DFT results

| Formula | System | Theory | Remark | Share of the conduction band minimum on layer 5 from the bottom [%] | Share of the conduction band minimum on layer 6 from the bottom [%] |
|---|---|---|---|---|---|
| WS₂ multilayer of 6 layers in the AbA BcB AbA CaC AbA BcB stacking order | stacking written from the bottom layer up, anion sites capitalized | HSE06 on r2SCAN+rVV10 geometries | not checked against measurements | 0.00 | 0.00 |